DFT results

formula, symmetry, method, magnetic moment [μ_B/atom]
InZn₄P₅, Cmc2₁, r2SCAN+rVV10, 0.0
Sn₅In₂V₃, Fmm2, r2SCAN meta-GGA, 0.0